Calculated properties

elementary step *MoF → *Mo + *F on Mo(110) / rev-vdW-DF2 (remark: this method puts whole depositions too far uphill) / ΔrE for separately adsorbed species 0.16 eV
reaction Ru(CH2CHCHCH2)(PhEt)* + O* → Ru(CH2CHCCH2)(PhEt)* + OH* on Ru(10-15), PhEt: ethylbenzene / rev-vdW-DF2 (remark: this method puts whole depositions too far uphill) / ΔrE for separately adsorbed species -1.05 eV